DFT (r2SCAN) predicts that orthorhombic YAuSe2 (space group Ima2) has a mean Bader charge (Y) of 1.93 e, a mean Bader charge (Au) of -0.15 e and a mean Bader charge (Se) of -0.89 e.
r2SCAN+U predicts that trigonal NaCoFeF6 (space group P-31c) has a mean Bader charge (Na) of 0.92 e, a mean Bader charge (Co) of 1.55 e, a mean Bader charge (Fe) of 2.14 e and a mean Bader charge (F) of -0.77 e.
DFT (r2SCAN) predicts that monoclinic LiBiW2O8 (space group P2/c) has a mean Bader charge (Li) of 0.92 e, a mean Bader charge (Bi) of 2.14 e, a mean Bader charge (W) of 3.08 e and a mean Bader charge (O) of -1.15 e.
DFT (r2SCAN) gives hexagonal SrAu3Zn2 (space group P6/mmm) a mean Bader charge (Sr) of 1.46 e, a mean Bader charge (Au) of -0.74 e and a mean Bader charge (Zn) of 0.37 e.
DFT (r2SCAN) predicts that tetragonal Y4Pd3Ga16 (space group P4/mmm) has a mean Bader charge (Y) of 1.56 e, a mean Bader charge (Pd) of -0.91 e and a mean Bader charge (Ga) of -0.22 e.
DFT (r2SCAN) gives SrScMgPt2 (space group I-4m2) a mean Bader charge (Sr) of 1.39 e, a mean Bader charge (Sc) of 1.52 e, a mean Bader charge (Mg) of 1.50 e and a mean Bader charge (Pt) of -2.20 e.
r2SCAN+rVV10 gives cubic Ba4TiBi4 (space group P-43n) a mean Bader charge (Ba) of 1.30 e, a mean Bader charge (Ti) of 1.21 e and a mean Bader charge (Bi) of -1.60 e.
r2SCAN+U predicts that monoclinic LiTlCuF6 (space group C2/c) has a mean Bader charge (Li) of 0.92 e, a mean Bader charge (Tl) of 1.98 e, a mean Bader charge (Cu) of 1.47 e and a mean Bader charge (F) of -0.73 e.
r2SCAN+rVV10 gives triclinic C12H14N4NiO6 (space group P-1) a mean Bader charge (Ni) of 1.34 e, a mean Bader charge (C) of 0.66 e, a mean Bader charge (O) of -1.25 e, a mean Bader charge (N) of -1.28 e and a mean Bader charge (H) of 0.24 e.
DFT (r2SCAN) predicts that La3Au8Sn3 (space group Immm) has a mean Bader charge (La) of 1.71 e, a mean Bader charge (Au) of -0.71 e and a mean Bader charge (Sn) of 0.19 e.
r2SCAN+U gives monoclinic BaPuCl5 (space group C2/c) a mean Bader charge (Ba) of 1.66 e, a mean Bader charge (Pu) of 2.08 e and a mean Bader charge (Cl) of -0.75 e.
DFT (r2SCAN) predicts that TaNi9Al2 (space group P4/mmm) has a mean Bader charge (Ta) of 1.36 e, a mean Bader charge (Ni) of -0.60 e and a mean Bader charge (Al) of 2.00 e.
DFT (r2SCAN) gives hexagonal Sr3NbN3 (space group P63/m) a mean Bader charge (Sr) of 1.42 e, a mean Bader charge (Nb) of 1.20 e and a mean Bader charge (N) of -1.82 e.
DFT (r2SCAN) gives NbRh2Zn (space group Pmmn) a mean Bader charge (Nb) of 1.40 e, a mean Bader charge (Rh) of -0.81 e and a mean Bader charge (Zn) of 0.21 e.
DFT (r2SCAN) gives monoclinic Sc4Nb2Ga3C3 (space group C2/c) a mean Bader charge (Sc) of 1.62 e, a mean Bader charge (Nb) of 1.36 e, a mean Bader charge (Ga) of -1.03 e and a mean Bader charge (C) of -2.04 e.
DFT (r2SCAN) predicts that tetragonal ScTaNbO6 (space group P42nm) has a mean Bader charge (Sc) of 2.14 e, a mean Bader charge (Ta) of 3.04 e, a mean Bader charge (Nb) of 2.56 e and a mean Bader charge (O) of -1.29 e.